compound; space group; case; method; volume per atom [Å3/atom]
Cs5AuS2Se; P4/mmm; -; SevenNet-0 (machine-learned potential); 51.3
In₂B₅Sb₇; No. 160; -; MACE-MPA-0 (machine-learned potential); 22.5
Y₆MoO₁₂; No. 148; uniaxial strain ∥ [112̄0]: -1.5%; DFT (PBEsol); 13.2
WRh; No. 51; under biaxial strain of +1.2% in the (010) plane; r²SCAN+SOC; 14.9